Relaxed structures from a DFT study of the etch step *ZnCl + HCl(g) → *ZnCl-Cl + H (on 1 O), where Cl is shared with Zn (HCl splitting its H-Cl bond; once the site has reacted with 1 HCl) on bare wurtzite ZnO(10-10)

They can include metastable forms, forms that only their symmetry keeps from distorting, and reference structures, such as a clean host or a free molecule. Many lattices were held, and may come from another functional. Learned potentials proposed many of the starting structures, and made any amorphous part.

A slab (2 Cl, 2 H, 64 O and 64 Zn atoms), relaxed in r2SCAN+rVV10 with the first 64 atoms held:
132
Lattice="12.9027 0 0 0 10.3924 0 0 0 25" pbc="T T F"
O 1.611 1.972 6
O 4.837 1.972 6
O 8.062 1.972 6
O 11.288 1.972 6
O 1.611 7.168 6
O 4.837 7.168 6
O 8.062 7.168 6
O 11.288 7.168 6
Zn 1.607 0.163 6.344
Zn 4.833 0.163 6.344
Zn 8.059 0.163 6.344
Zn 11.284 0.163 6.344
Zn 1.607 5.359 6.344
Zn 4.833 5.359 6.344
Zn 8.059 5.359 6.344
Zn 11.284 5.359 6.344
Zn 3.224 2.578 6.815
Zn 6.45 2.578 6.815
Zn 9.675 2.578 6.815
Zn 12.901 2.578 6.815
Zn 3.224 7.774 6.815
Zn 6.45 7.774 6.815
Zn 9.675 7.774 6.815
Zn 12.901 7.774 6.815
O 3.22 4.541 6.964
O 6.446 4.541 6.964
O 9.671 4.541 6.964
O 12.897 4.541 6.964
O 3.22 9.737 6.964
O 6.446 9.737 6.964
O 9.671 9.737 6.964
O 12.897 9.737 6.964
O 0.003 1.941 8.765
O 3.228 1.941 8.765
O 6.454 1.941 8.765
O 9.68 1.941 8.765
O 0.003 7.137 8.765
O 3.228 7.137 8.765
O 6.454 7.137 8.765
O 9.68 7.137 8.765
Zn -0.001 5.179 8.878
Zn 3.225 5.179 8.878
Zn 6.45 5.179 8.878
Zn 9.676 5.179 8.878
Zn -0.001 10.376 8.878
Zn 3.225 10.376 8.878
Zn 6.45 10.376 8.878
Zn 9.676 10.376 8.878
Zn 1.616 2.556 9.675
Zn 4.841 2.556 9.675
Zn 8.067 2.556 9.675
Zn 11.293 2.556 9.675
Zn 1.616 7.752 9.675
Zn 4.841 7.752 9.675
Zn 8.067 7.752 9.675
Zn 11.293 7.752 9.675
O 1.612 4.53 9.758
O 4.838 4.53 9.758
O 8.064 4.53 9.758
O 11.289 4.53 9.758
O 1.612 9.726 9.758
O 4.838 9.726 9.758
O 8.064 9.726 9.758
O 11.289 9.726 9.758
O 1.62 1.929 11.527
O 11.291 1.942 11.56
O 4.837 1.957 11.574
O 8.078 1.973 11.616
Zn 8.086 5.134 11.643
Zn 11.27 5.134 11.644
Zn 1.618 5.168 11.608
Zn 4.852 5.161 11.62
O 1.628 7.134 11.565
O 4.848 7.134 11.572
O 8.068 7.118 11.564
O 11.287 7.115 11.563
Zn 1.598 10.358 11.642
Zn 4.843 10.374 11.636
Zn 8.089 10.387 11.64
Zn 11.297 10.362 11.646
Zn 3.234 7.789 12.444
Zn 6.47 7.801 12.436
Zn 12.9 7.763 12.442
Zn 0.023 2.56 12.478
Zn 3.195 2.552 12.487
Zn 6.432 2.567 12.517
O 0.024 4.544 12.519
O 3.23 4.544 12.543
Zn 9.682 7.781 12.455
O 3.23 9.736 12.54
O 6.463 9.759 12.545
Zn 9.73 2.556 12.562
O 6.442 4.544 12.562
O 9.673 4.526 12.584
O 0 9.712 12.551
O 9.682 9.743 12.568
O 0.062 1.978 14.303
O 3.139 2.016 14.346
Zn 3.192 5.139 14.374
Zn 12.816 5.085 14.403
Zn 6.56 5.185 14.422
O 0.046 7.061 14.354
O 3.217 7.099 14.391
O 6.438 7.144 14.37
O 9.666 7.094 14.358
Zn 6.473 0.016 14.483
Zn 12.874 0.041 14.492
Zn 3.205 0.05 14.457
O 6.397 2.007 14.458
O 9.775 1.971 14.496
Zn 9.685 5.108 14.549
Zn 9.718 10.389 14.535
Zn 1.595 8.011 14.942
Zn 4.822 8.014 14.932
Zn 8.102 2.699 15.048
Zn 11.313 7.88 14.959
Zn 8.085 7.974 14.962
O 11.297 4.546 15.345
O 4.85 4.555 15.299
O 11.313 9.687 15.297
O 1.612 9.805 15.294
O 4.829 9.819 15.265
O 8.07 9.785 15.307
Zn 4.749 2.446 15.376
Zn 11.446 2.645 15.41
O 1.615 4.482 15.365
O 8.045 4.534 15.38
Zn 1.594 2.359 15.565
H 4.815 4.738 16.248
H 1.561 4.763 16.288
Cl 12.852 2.196 17.242
Cl 3.614 2.428 17.308

A slab (2 Cl, 2 H, 64 O and 64 Zn atoms), relaxed in r2SCAN+rVV10 with the first 64 atoms held:
132
Lattice="12.9027 0 0 0 10.3924 0 0 0 25" pbc="T T F"
O 1.611 1.972 6
O 4.837 1.972 6
O 8.062 1.972 6
O 11.288 1.972 6
O 1.611 7.168 6
O 4.837 7.168 6
O 8.062 7.168 6
O 11.288 7.168 6
Zn 1.607 0.163 6.344
Zn 4.833 0.163 6.344
Zn 8.059 0.163 6.344
Zn 11.284 0.163 6.344
Zn 1.607 5.359 6.344
Zn 4.833 5.359 6.344
Zn 8.059 5.359 6.344
Zn 11.284 5.359 6.344
Zn 3.224 2.578 6.815
Zn 6.45 2.578 6.815
Zn 9.675 2.578 6.815
Zn 12.901 2.578 6.815
Zn 3.224 7.774 6.815
Zn 6.45 7.774 6.815
Zn 9.675 7.774 6.815
Zn 12.901 7.774 6.815
O 3.22 4.541 6.964
O 6.446 4.541 6.964
O 9.671 4.541 6.964
O 12.897 4.541 6.964
O 3.22 9.737 6.964
O 6.446 9.737 6.964
O 9.671 9.737 6.964
O 12.897 9.737 6.964
O 0.003 1.941 8.765
O 3.228 1.941 8.765
O 6.454 1.941 8.765
O 9.68 1.941 8.765
O 0.003 7.137 8.765
O 3.228 7.137 8.765
O 6.454 7.137 8.765
O 9.68 7.137 8.765
Zn -0.001 5.179 8.878
Zn 3.225 5.179 8.878
Zn 6.45 5.179 8.878
Zn 9.676 5.179 8.878
Zn -0.001 10.376 8.878
Zn 3.225 10.376 8.878
Zn 6.45 10.376 8.878
Zn 9.676 10.376 8.878
Zn 1.616 2.556 9.675
Zn 4.841 2.556 9.675
Zn 8.067 2.556 9.675
Zn 11.293 2.556 9.675
Zn 1.616 7.752 9.675
Zn 4.841 7.752 9.675
Zn 8.067 7.752 9.675
Zn 11.293 7.752 9.675
O 1.612 4.53 9.758
O 4.838 4.53 9.758
O 8.064 4.53 9.758
O 11.289 4.53 9.758
O 1.612 9.726 9.758
O 4.838 9.726 9.758
O 8.064 9.726 9.758
O 11.289 9.726 9.758
O 1.646 1.938 11.543
O 11.271 1.935 11.541
O 4.826 1.963 11.597
O 8.091 1.955 11.593
Zn 4.851 5.148 11.645
Zn 1.631 5.183 11.612
Zn 8.076 5.153 11.646
Zn 11.269 5.164 11.618
O 1.623 7.144 11.565
O 4.844 7.127 11.576
O 8.102 7.13 11.58
O 11.281 7.125 11.553
Zn 1.631 10.357 11.634
Zn 4.854 10.372 11.638
Zn 8.074 10.362 11.64
Zn 11.283 10.354 11.636
Zn 0.004 2.565 12.395
Zn 9.719 2.541 12.545
Zn 3.196 2.566 12.531
Zn 6.465 2.586 12.465
O 0.007 4.539 12.506
Zn 3.229 7.792 12.461
Zn 6.478 7.769 12.453
Zn 9.719 7.787 12.527
Zn 12.88 7.783 12.458
O 0.011 9.731 12.493
O 6.458 9.734 12.547
O 3.213 4.542 12.575
O 9.692 4.518 12.574
O 6.458 4.551 12.582
O 9.675 9.75 12.556
O 3.245 9.753 12.559
O 0.002 1.934 14.208
Zn 12.879 5.193 14.328
O 0.019 7.116 14.316
O 6.459 1.947 14.388
Zn 3.298 5.183 14.443
Zn 9.605 5.193 14.444
O 3.206 7.136 14.395
O 6.471 7.131 14.381
O 9.75 7.134 14.418
Zn 12.878 10.349 14.42
Zn 3.243 0 14.495
O 9.769 1.941 14.478
O 3.159 1.999 14.475
Zn 6.461 5.16 14.545
Zn 9.707 10.322 14.516
Zn 6.469 10.36 14.493
Zn 4.84 2.734 15.026
Zn 8.107 2.701 15.026
Zn 8.115 7.937 15.002
Zn 1.569 7.999 14.985
Zn 4.848 7.958 14.978
O 1.591 4.5 15.328
O 11.294 4.455 15.279
O 11.318 9.706 15.266
O 1.61 9.816 15.284
O 4.846 9.773 15.312
O 8.07 9.758 15.32
Zn 1.488 2.423 15.359
Zn 11.424 2.441 15.369
O 8.077 4.527 15.352
O 4.828 4.559 15.368
Zn 11.36 7.836 15.455
H 1.496 4.796 16.246
H 11.369 4.913 16.152
Cl 0.032 2.274 17.174
Cl 11.817 6.636 17.286
